Simulation summary

t-BaTiO3(001) (space group P4mm) between Rh-terminated RhAl(001) electrodes in short circuit, 17 cation planes thick, ending in BaO, CsCl-type RhAl strained to fit the film, abrupt single-domain model, at the interface that the polarization points away from by r2SCAN+rVV10 (remark: not checked against measurements; the electrode is strained by up to 5.7%) -> areal number density of film O to electrode Rh contacts 6.4 per nm², minimum O(film)–Rh(electrode) interatomic distance d_min 2.13 Å, average contact length d_avg from oxygen in the film to rhodium in the electrode 2.13 Å, areal number density of film Ba to electrode Rh contacts 31.8 per nm², minimum Ba(film)–Rh(electrode) interatomic distance d_min 2.71 Å, average contact length d_avg from barium in the film to rhodium in the electrode 3.53 Å